Calculated properties

SnTa<sub>5</sub> (Cmmm)
functional: rVV10
volume: 19.1 A^3/atom

GaIn<sub>4</sub>P<sub>3</sub>As<sub>2</sub> (R3m)
functional: PET-MAD-S 1.6 (machine-learned potential)
volume: 25.7 A^3/atom

AlGa<sub>3</sub>SbN<sub>3</sub> (Pm)
functional: HISS
electronic DOS in a window of about ±0.2 eV centered on the Fermi energy: 0.122 states/eV per atom

ZnMg<sub>3</sub>O<sub>4</sub> (Pmm2), under biaxial strain of +3% in the (001) plane
functional: WC
volume: 11.6 A^3/atom

CdScCsBr<sub>6</sub> (P312)
functional: mBEEF
formation energy per atom: -1.75 eV per atom

NaBiSe2 (R3m)
functional: PET-OMAD-S (machine-learned potential)
remark: without LO-TO splitting
highest-frequency Γ mode without LO–TO splitting: 171 cm-1

In<sub>2</sub>Ni (Fm-3m)
functional: BLYP
remark: without LO-TO splitting
highest-frequency Γ mode without LO–TO splitting: 136 cm-1

WNb (Fd-3m)
functional: DFT-r2SCAN
electron-phonon resistivity at 300 K: 6.0 μΩ-cm

SrAg2PbGe (Imm2)
functional: HISS
electronic DOS in a window of about ±0.2 eV centered on the Fermi energy: 0.258 states/eV per atom

SnBa<sub>3</sub>O<sub>4</sub> (I4/mmm)
functional: DFT-PBEsol
lowest Γ-point phonon frequency excluding acoustic modes (imaginary reported as negative): -329.3 cm-1

InAuNiPd (Pmmm)
functional: WC
electronic DOS in a window of about ±0.2 eV centered on the Fermi energy: 0.280 states/eV per atom

BAl4Sb3As2 (R3m)
functional: DFT-HSE06
formation energy per atom: -0.07 eV per atom